DFT results

| Formula | Space group | System | Method | Remark | Result |
|---|---|---|---|---|---|
| La2Pt6Zn | #164 | - | DFT-r2SCAN | - | volume per atom 19.0 Å³/atom |
| TiNbSi4 | F222 | (110) surface, 4.1 Å film | DFT-r2SCAN | doubtful: it includes the strain energy of another functional's geometry | specific surface energy 1.99 J/m² |
| FePt6V2 | #189 | - | r²SCAN+rVV10 | not the ground state | calculated energy band gap 0.00 eV |
| ZnIn2SnN4 | Pmm2 | - | WC | doubtful: it includes the strain energy of another functional's geometry | formation enthalpy 0.03 eV atom⁻¹ |
| Ag4AuBa5 | #123 | (1 1 0) face, 11.3-Å-thick slab | DFT-HSE06 | doubtful: it includes the strain energy of another functional's geometry | specific surface energy 0.41 J/m² |
| Na2Pb2S3 | #12 | - | DFT (LDA) | doubtful: it includes the strain energy of another functional's geometry | formation enthalpy -0.85 eV atom⁻¹ |
| Ga3NiSc3Si2 | #157 | neutral Si vacancy (VSi), 27-atom supercell, elemental reference states | DFT-HSE06 | doubtful: it includes the strain energy of another functional's geometry | E_form 1.25 eV |
| LaPt2Zn2 | I4/mmm | (100) surface, 4.0 Å film | DFT-HSE06 | - | calculated energy band gap 0.00 eV |